First-principles data

cubic Ca(100) on orthorhombic InVO4(011); r2SCAN+rVV10 (remark: this method failed a lab check: work of separation); ideal work of separation (W_sep) 2.67 J/m2